Calculated properties

crystal, symmetry, theory, screening parameter μ [Å⁻¹]
CdS2O7, C2, a fit to the RPA's screening (on r²SCAN's bands), 1.40
Ag4(AsO4)Cl, "I-4, no. 82", a fit to the RPA's screening (on r²SCAN's bands), 1.35
Cs2MgH4, I4/mmm, a fit to the RPA's screening (on r²SCAN's bands), 1.19
Li7Si2O6(AsO4), Cm, a fit to the RPA's screening (on r²SCAN's bands), 1.39